{"formula": "beta1-Cu3Al", "sg": "Fm-3m, No. 225", "case": "ε = +2% along [001], all other strain components zero", "xc": "PET-OMAD-S (machine-learned potential)", "lowest optical phonon at the zone centre (negative if imaginary) [cm⁻¹]": 143.5}